Computed values

According to r2SCAN+rVV10, AgCuAl2Te4 [I-42m, tetragonal] has a shear modulus of 21.0 GPa, a Young's modulus (Y) of 55.9 GPa, a Poisson's ratio ν of 0.33, a mass density of 5.35 g/cm^3, an incompressibility K of 55.1 GPa and a universal elastic anisotropy index of 0.72.
According to r2SCAN, Hf2Cu2Al [P4/mbm, tetragonal] has a calculated band-gap energy (incl. SOC) of 0.00 eV.